{"compound": "Mg6PdGa", "space_group": "I4/mmm", "method": "r2SCAN", "plasma frequency [eV]": 6.30, "rms Fermi velocity ⟨v_F²⟩^(1/2) [×10⁵ m/s]": 10.3, "ρ_0λ product [×10⁻¹⁶ Ω m²]": 13.2, "ω_p,min [eV]": 5.71, "ω_p,max [eV]": 6.57, "ρ × λ (best axis) [×10⁻¹⁶ Ω m²]": 12.2}
{"compound": "tetragonal TaRh2Ir", "space_group": "P4/mmm", "method": "r2SCAN", "plasma frequency [eV]": 5.54, "rms Fermi velocity ⟨v_F²⟩^(1/2) [×10⁵ m/s]": 6.62, "ρ_0λ product [×10⁻¹⁶ Ω m²]": 11.1, "ω_p,min [eV]": 5.45, "ω_p,max [eV]": 5.71, "ρ × λ (best axis) [×10⁻¹⁶ Ω m²]": 10.5}
{"compound": "tetragonal Zr4NiAg", "space_group": "P4/mcc", "method": "r2SCAN", "plasma frequency [eV]": 2.57, "rms Fermi velocity ⟨v_F²⟩^(1/2) [×10⁵ m/s]": 2.23, "ρ_0λ product [×10⁻¹⁶ Ω m²]": 18.0, "ω_p,min [eV]": 2.28, "ω_p,max [eV]": 3.06, "ρ × λ (best axis) [×10⁻¹⁶ Ω m²]": 12.9}
{"compound": "Ca2NiPtO6", "space_group": "P21/c", "method": "r2SCAN+U", "plasma frequency [eV]": 1.16, "rms Fermi velocity ⟨v_F²⟩^(1/2) [×10⁵ m/s]": 1.21, "ρ_0λ product [×10⁻¹⁶ Ω m²]": 49.2, "ω_p,min [eV]": 1.00, "ω_p,max [eV]": 1.29, "ρ × λ (best axis) [×10⁻¹⁶ Ω m²]": 40.6}
{"compound": "monoclinic NiMn2Te4", "space_group": "C2/m", "method": "r2SCAN", "plasma frequency [eV]": 3.18, "rms Fermi velocity ⟨v_F²⟩^(1/2) [×10⁵ m/s]": 5.25, "ρ_0λ product [×10⁻¹⁶ Ω m²]": 27.8, "ω_p,min [eV]": 2.88, "ω_p,max [eV]": 3.50, "ρ × λ (best axis) [×10⁻¹⁶ Ω m²]": 24.0}
{"compound": "Rb2PaNpTe4", "space_group": "P2/m", "method": "r2SCAN+rVV10", "plasma frequency [eV]": 0.83, "rms Fermi velocity ⟨v_F²⟩^(1/2) [×10⁵ m/s]": 1.97, "ρ_0λ product [×10⁻¹⁶ Ω m²]": 153, "ω_p,min [eV]": 0.54, "ω_p,max [eV]": 1.08, "ρ × λ (best axis) [×10⁻¹⁶ Ω m²]": 100}
{"compound": "Ba2Ca3Sn4", "space_group": "P21/c", "method": "r2SCAN", "plasma frequency [eV]": 1.15, "rms Fermi velocity ⟨v_F²⟩^(1/2) [×10⁵ m/s]": 1.38, "ρ_0λ product [×10⁻¹⁶ Ω m²]": 57.8, "ω_p,min [eV]": 0.98, "ω_p,max [eV]": 1.31, "ρ × λ (best axis) [×10⁻¹⁶ Ω m²]": 49.9}
{"compound": "cubic W3Ga", "space_group": "Pm-3n", "method": "r2SCAN", "plasma frequency [eV]": 4.75, "rms Fermi velocity ⟨v_F²⟩^(1/2) [×10⁵ m/s]": 6.03, "ρ_0λ product [×10⁻¹⁶ Ω m²]": 13.3}
{"compound": "trigonal Sc2Ir3In", "space_group": "P-3m1", "method": "r2SCAN", "plasma frequency [eV]": 1.72, "rms Fermi velocity ⟨v_F²⟩^(1/2) [×10⁵ m/s]": 5.05, "ρ_0λ product [×10⁻¹⁶ Ω m²]": 89.7, "ω_p,min [eV]": 1.69, "ω_p,max [eV]": 1.74, "ρ × λ (best axis) [×10⁻¹⁶ Ω m²]": 88.7}
{"compound": "monoclinic Ba3HfP3", "space_group": "P2_1/c", "method": "r2SCAN+rVV10", "plasma frequency [eV]": 0.48, "rms Fermi velocity ⟨v_F²⟩^(1/2) [×10⁵ m/s]": 1.20, "ρ_0λ product [×10⁻¹⁶ Ω m²]": 278, "ω_p,min [eV]": 0.39, "ω_p,max [eV]": 0.59, "ρ × λ (best axis) [×10⁻¹⁶ Ω m²]": 200}
{"compound": "tetragonal HfAu4Zn5", "space_group": "P4/mmm", "method": "r2SCAN", "plasma frequency [eV]": 6.45, "rms Fermi velocity ⟨v_F²⟩^(1/2) [×10⁵ m/s]": 8.49, "ρ_0λ product [×10⁻¹⁶ Ω m²]": 10.6, "ω_p,min [eV]": 5.98, "ω_p,max [eV]": 6.67, "ρ × λ (best axis) [×10⁻¹⁶ Ω m²]": 9.52}
{"compound": "orthorhombic Ti2Nb3B6", "space_group": "Cmmm", "method": "r2SCAN", "plasma frequency [eV]": 3.63, "rms Fermi velocity ⟨v_F²⟩^(1/2) [×10⁵ m/s]": 5.23, "ρ_0λ product [×10⁻¹⁶ Ω m²]": 20.5, "ω_p,min [eV]": 2.97, "ω_p,max [eV]": 4.41, "ρ × λ (best axis) [×10⁻¹⁶ Ω m²]": 14.5}
{"compound": "tetragonal U2Co2Sn", "space_group": "P4/mbm", "method": "r2SCAN", "plasma frequency [eV]": 2.91, "rms Fermi velocity ⟨v_F²⟩^(1/2) [×10⁵ m/s]": 2.47, "ρ_0λ product [×10⁻¹⁶ Ω m²]": 16.4, "ω_p,min [eV]": 2.77, "ω_p,max [eV]": 3.16, "ρ × λ (best axis) [×10⁻¹⁶ Ω m²]": 14.2}
{"compound": "Sc8Co2Bi", "space_group": "C2/m", "method": "r2SCAN", "plasma frequency [eV]": 1.36, "rms Fermi velocity ⟨v_F²⟩^(1/2) [×10⁵ m/s]": 1.44, "ρ_0λ product [×10⁻¹⁶ Ω m²]": 42.4, "ω_p,min [eV]": 1.03, "ω_p,max [eV]": 1.68, "ρ × λ (best axis) [×10⁻¹⁶ Ω m²]": 28.6}
{"compound": "tetragonal AcFePH", "space_group": "P4/nmm", "method": "r2SCAN", "plasma frequency [eV]": 1.20, "rms Fermi velocity ⟨v_F²⟩^(1/2) [×10⁵ m/s]": 3.12, "ρ_0λ product [×10⁻¹⁶ Ω m²]": 113, "ω_p,min [eV]": 1.03, "ω_p,max [eV]": 1.27, "ρ × λ (best axis) [×10⁻¹⁶ Ω m²]": 96.0}
{"compound": "Cr4Mn2Ga3C3", "space_group": "C2/c", "method": "r2SCAN", "plasma frequency [eV]": 1.59, "rms Fermi velocity ⟨v_F²⟩^(1/2) [×10⁵ m/s]": 1.88, "ρ_0λ product [×10⁻¹⁶ Ω m²]": 41.4, "ω_p,min [eV]": 0.67, "ω_p,max [eV]": 1.92, "ρ × λ (best axis) [×10⁻¹⁶ Ω m²]": 29.6}